SnMg2SiN4 (I-4) was studied in PET-OMat-S+D3(BJ) (machine-learned potential), where its E_form equals -0.90 eV/atom.

ScGaN2 (P3m1) was studied in DFT (PBEsol), where its E_form equals -1.12 eV/atom.

TiGe2TaO6 (Fm-3m) was studied in DFT (PBEsol), where its E_form equals -1.99 eV/atom.

RuTiO3 (R3c) was studied in DFT (LDA), where its E_form equals -2.42 eV/atom.

LaHfN2 (P4/mmm) was studied in DFT (PBEsol), where its E_form equals -1.37 eV/atom.

Ga4Al3P7 (R3m) (R3m order with 29% unlike pairs) was studied in DFT (PBE), where its E_form equals -0.51 eV/atom.

Cu2InKO4 (Amm2) was studied in DFT (PBE) (remark: doubtful: it includes the strain energy of another functional's geometry), where its E_form equals -0.75 eV/atom.

Within PET-OMat-S (machine-learned potential), Al5GaP3As3 (P3m1) is found to have an E_form of -0.52 eV/atom.

Within DFT (PBEsol), ZnSnO2 (R3m) is found to have an E_form of -1.20 eV/atom.

Within rev-vdW-DF2, InS (P6_3/mmc) (starting prototype: wurtzite) (remark: doubtful: it includes the strain energy of another functional's geometry) is found to have an E_form of -0.41 eV/atom. When InS (Pnnm) is measured, the formation enthalpy is -33 kcal/mol (298 K).

Sn3HfBa4O12 (Im-3m) was studied in DFT (PBE), where its E_form equals -2.49 eV/atom.

Within DFT (LDA), GeSiCSn (P3m1) (remark: doubtful: it includes the strain energy of another functional's geometry) is found to have an E_form of 0.52 eV/atom.

Within SevenNet-0 (machine-learned potential), InNiAu (P6_3/mmc) is found to have an E_form of -0.08 eV/atom.

Within PBE+U, Fe5NaF12 (Cmmm) is found to have an E_form of -2.64 eV/atom.

Within DFT (PBEsol), ZnPtZr4 (C2/m) is found to have an E_form of -0.46 eV/atom.

Within DFT (PBEsol), In2TeS (Fmmm) is found to have an E_form of -0.31 eV/atom.

AuLi3F4 (I4/mmm) was studied in DFT (PBE), where its E_form equals -2.10 eV/atom.

Within DFT (r2SCAN), SnPbLi2 (P4/mmm) (remark: doubtful: it includes the strain energy of another functional's geometry) is found to have an E_form of -0.33 eV/atom.

Within LAK, WGeSi (I4mm) (remark: doubtful: it includes the strain energy of another functional's geometry) is found to have an E_form of 0.04 eV/atom.

Within RPBE, NbSrSbS6 (P312) (remark: doubtful: it includes the strain energy of another functional's geometry) is found to have an E_form of -0.70 eV/atom.

SnTaS3Se (P3m1) was studied in SevenNet-l3i5 (machine-learned potential) (remark: doubtful: it includes the strain energy of another functional's geometry), where its E_form equals -0.48 eV/atom.

Ge2BiInS5 (P3m1) was studied in DFT (LDA) (remark: doubtful: it includes the strain energy of another functional's geometry), where its E_form equals -0.42 eV/atom.

Within DFT (PBE), NdFe2Al10 (Cmcm) is found to have an E_form of -0.35 eV/atom.

Within DFT (r2SCAN), BiP (P63mc) is found to have an E_form of 0.25 eV/atom.

SrCdF4 (P4/mmm) was studied in r²SCAN+D3(BJ) (remark: doubtful: it includes the strain energy of another functional's geometry), where its E_form equals -3.33 eV/atom.

Within DFT (PBEsol), YInSc4N6 (Cm) is found to have an E_form of -1.64 eV/atom.

Ga2Sb2SeSTe4 (Imm2) was studied in DFT (PBE) (remark: doubtful: it includes the strain energy of another functional's geometry), where its E_form equals -0.08 eV/atom.

Within LAK, SnHfPb2O6 (C2/m) (remark: doubtful: it includes the strain energy of another functional's geometry) is found to have an E_form of -2.37 eV/atom.

VCsSe2O6 (Cc) was studied in PBE+U, where its E_form equals -1.79 eV/atom.

Within SCAN, Sn2NiCu5 (Amm2) (remark: doubtful: it includes the strain energy of another functional's geometry) is found to have an E_form of -0.01 eV/atom.

Within MACE-MPA-0 (machine-learned potential), TaSbO5 (P1) (ordered, space group P1, 67% unlike pairs) is found to have an E_form of -2.22 eV/atom.

Co17NdEu (R3m) was studied in PBE+U, where its E_form equals 0.00 eV/atom.